Computed values

When Ga2Bi2S5 [P-3m1] is calculated with rev-vdW-DF2, the computed energy gap is 0.00 eV.

We ran GLLB-SC on orthorhombic-I HfO₂ [Pbca] and found that its computed energy gap is 7.44 eV. As measured, HfO2 (phase not stated) has a band gap of 5.8 eV (approximate value).

When FeCo2Ni9 [P4/mmm] (at 2 GPa) is calculated with HSEsol, the computed energy gap is 0.00 eV.

When Hf₅ZrC₂P₂ [Amm2] (-1.5% biaxial strain in the (100) plane) is calculated with HSE06, the computed energy gap is 0.00 eV.

We ran OFR2 on LaPt₃Ge [P4mm] and found that its computed energy gap is 0.00 eV.

We ran HSE06 on wolframite InTaO4 [P2/c] (-0.5% biaxial strain in the (001) plane) and found that its computed energy gap is 5.33 eV.

When Ba₂Sc₂O₅ [Pbam] (at 6 GPa) is calculated with OFR2, the computed energy gap is 2.90 eV.

When Sn2BiSbS5 [Cmc21] is calculated with r2SCAN0, the computed energy gap is 1.28 eV.